First-principles data

With DFT-HSE06, we obtain for CuNi2Co3 (No. 123) a lowest optical phonon frequency at Γ (imaginary shown as negative) of 84.91 1/cm.

Calculations on CsAlSeS (No. 40) (-0.5% uniaxial strain parallel to [001]) with r2SCAN50 yield a computed Eg of 6.36 eV.